Simulation summary

According to DFT-HSE06, NiCrF5 (C2/c, No. 15) has a theoretical E_gap of 4.82 eV.